1. dissociative electron attachment to gas-phase HfF₃ yielding F⁻ and HfF₂: PBE0-D3(BJ)//ωB97X-D3(BJ) (remark: not checked against measurements; the spin-orbit correction may lower a closed shell slightly too much) thermochemical threshold at 0 K 3.53 eV
2. aluminium nitride, Al-site Ti (TiAl), charge state +1, free-carrier scattering neglected, defect concentration 1 × 10²⁰ cm⁻³, directionally averaged: PBEsol (partly with r²SCAN force constants) + T-matrix and Boltzmann transport (remark: the same calculation in r2SCAN missed its lab check on dopants that give free carriers; the defect's scattering is probably a little low) phonon thermal conductivity at 200 K 342 W/(m K), phonon thermal conductivity at 400 K 153 W/(m K), phonon thermal conductivity at 600 K 99.4 W/(m K)
3. SiF₃ + rearranged SiH₃O⁺ + 2e⁻ channel in the electron ionization of gas-phase SiF₃(OSiH₃): CCSD(T)//ωB97X-D3(BJ) (remark: not checked against measurements) thermochemical threshold at 0 K 12.45 eV
4. 4H-carborundum, C-site Mg (MgC), at the 2a Wyckoff position with 4 Si nearest neighbours, average distance 1.89 Å: r²SCAN with HSE06 band edges (remark: a further charge may be stable) most positive stable charge state 4 e, lowest value of q among the stable charge states 0.00 e
5. gas-phase dissociative ionization e⁻ + Zn(iBu) → Zn⁺ + iBu + 2 e⁻: CCSD(T)//ωB97X-D3(BJ) (remark: not checked against measurements) thermochemical threshold at 0 K 10.03 eV
6. OH-terminated amorphous SiO₂ (4.1 OH nm⁻²), full inhibitor layer of tris(dimethylamino)(methyl)silane (bound by SiMe(NMe2)3 + H* → SiC5H15N2* + C2H7N), 1.45 nm² supercell, coverage of 1.4 molecules/nm²: r²SCAN+rVV10 (remark: this method missed its lab check on layers' densities and losses; one patch of a glass that a learned potential made; the slab has a lower form) mean reaction energy, ΔE_rxn, per molecule -1.34 eV, re-adsorption reaction energy of the least strongly bound molecule -1.28 eV
7. O-terminated TiN(111) with 1 ML O on the sites of the next N layer and H on 1/3 of the O atoms, reaction O-H* + MoO2Cl2 → O-MoO2Cl* + HCl at a full inhibitor layer of trimethoxy(propyl)silane (bound by Si(nPr)(OMe)3 + H* → SiC5H13O2* + CH4O; 1.8 per nm²), 1.62 nm² supercell, gas pressure 10 Pa: transition-state theory on optB88-vdW//r²SCAN+rVV10 (remark: not checked against measurements; from a constrained structure, not a true saddle; other bonds change too; the products lie above the transition state; with estimated vibrations) log10 of the reaction probability per impingement at T = 400 °C -2.6
8. unmodified (1̄11) face of monoclinic-phase ZrO₂, reaction Zr(CH3COO)* + CH3COOH(g) → Zr(CH3COO)2* + H* (on O) at a top Zr atom (originally bonded to 6 O), surface unit cell of 1.33 nm²: rev-vdW-DF2//r²SCAN+rVV10 (remark: not checked against measurements; a state may be metastable) reaction energy of the ligand uptake step -1.74 eV